Formula  Symmetry  System  Theory  Remark  Result
nitrided SiO2 on the polar faces of 4H-SiC  -  C atom (bonded to 4 Si at 1.89 to 1.90 Å; 3.2 Å from the defect's centre; 3.2 Å into the 4H-SiC from the interface at the C face (000-1) of 4H-SiC) at interstitial H (charge +1; 2.3 Å into the 4H-SiC from the interface at the C face (000-1) of 4H-SiC) in a stack  HSE06  one small model of the interface  ground-state intrinsic atomic orbital charge q_IAO of C -1.06 e
initially adsorbate-free Cu(100) slab with Cl added at an areal density of 7.9 nm⁻²  -  recoil ejection of Cl from the surface, one trajectory with 3.582 eV imparted along the outward normal to the topmost atom, Cl, held to the surface by 4 Cl-Cu bonds, 1.01 nm² surface cell at 0 K  r2SCAN molecular dynamics  -  restoring force on the chlorine atom at t = 13.54 fs 1.64 eV/Å; restoring force on the chlorine atom at t = 25.32 fs 1.55 eV/Å; restoring force on the chlorine atom at t = 42.02 fs 1.17 eV/Å; restoring force on the chlorine atom at t = 62.39 fs 0.75 eV/Å; restoring force on the chlorine atom at t = 82.54 fs 0.40 eV/Å; restoring force on the chlorine atom at t = 109.22 fs 0.28 eV/Å
amorphous 1:4:1 indium-gallium-zinc oxide  -  Ga atom (bonded to 4 O; to 5 O without the defect; 2.05 Å from the defect) at an O vacancy (charge +2; the missing O was bonded to 2 Ga and 1 Zn; nearest metals Ga at 2.0 Å, Ga at 2.3 Å, Ga at 2.6 Å, Zn at 2.7 Å and In at 3.4 Å)  HSE06 on r2SCAN geometries  such values missed their lab check; a learned potential made the glass; includes a lasting rearrangement of the glass  C_Q (e²qQ/h) of ⁷¹Ga 25.8 MHz
Si3Ge (P-4m2) with Te on 0.694% of the Si sites (2.5×10²⁰ cm⁻³)  -  ordered alloy, periodic array of neutral dopants, site beside 2 Si and 2 Ge, at the undoped r2SCAN lattice, site symmetry mm2, no spin-orbit coupling  LAK on r2SCAN geometries  not checked against measurements; another form is close in energy, and other methods may prefer it; its carriers are neither clearly free nor bound  percentage contribution of tellurium to the conduction band minimum (CBM) 2.4 %; CB edge exchange splitting (minority spin minus majority spin) 0.008 eV
BAs (space group F-43m) doped with C to 1.1×10²¹ cm⁻³ (3.12% substitution of B)  -  periodic charge-neutral doping, pristine r2SCAN lattice constants, SOC not included  HSE06 on r2SCAN geometries  not checked against measurements  Fermi energy measured from the bottom of the conduction band in the dopant-free host with as many added electrons and a uniform neutralizing background 0.308 eV
ScAl  Pm-3m  Li on Al's site  r2SCAN  not checked against measurements  solution energy of Li relative to bulk Li and bulk Al 0.52 eV
interstitial F beneath the Si-terminated C49-TiSi2(021) surface  -  axes a < c < b, the most weakly bound atom of an adsorbed layer of 4.9 F atoms/nm² (4 per cell), with the others left on the surface, most stable site 2.37 to 4.73 Å deep  rev-vdW-DF2  the real surface would probably be partly covered by its own adatoms  largest F-induced displacement of a host atom (all F atoms in the cell combined) 0.78 Å; lattice distortion energy of the host per cell, induced by all F atoms together 2.72 eV
tetragonal Pt2Si  I4/mmm  under (010)[100] shear, all other stress components relaxed  r2SCAN  -  true stress in shear at 1.4% strain 2.42 GPa; true stress in shear at 2.4% strain 4.23 GPa; true stress in shear at 3% strain 5.15 GPa; true stress in shear at 3.5% strain 6.02 GPa; true stress in shear at 3.9% strain 6.64 GPa